DFT results

- orthorhombic InNi2SbTiZr [Fdd2]: HSEsol (remark: doubtful: it includes the strain energy of another functional's geometry) energy of mixing from Ti2Ni2InSb and Zr2Ni2InSb in the I-42d structure 17.56 meV/atom
- Zr3TiNi4In2Sb2 [C2]: HSEsol (remark: doubtful: it includes the strain energy of another functional's geometry) energy of mixing from Ti2Ni2InSb and Zr2Ni2InSb in the I-42d structure 12.78 meV/atom